Task: estimate the PBE result for monoclinic BiZn$_{2}$Ba$_{4}$Sb$_{3}$ (Cm, monoclinic).
Answer: energy of mixing from Ba2ZnBi2 and Ba2ZnSb2 in the Ibam structure 1.301 meV/atom